Calculated properties

* AlCl3 on Al/Ni-terminated NiAl(110) with 8.5 preadsorbed CO per nm², A = 0.94 nm²: rev-vdW-DF2 shortest bond from adsorbate Cl to surface Al 2.65 Å, longest Al-Cl bond length within the adsorbate 2.19 Å